Mg2Zn2CdO5 in Cm; rev-vdW-DF2; mixing energy relative to Mg₂Zn₃O₅ and Mg₂Cd₃O₅ in the Imm2 structure: 3.708 meV atom⁻¹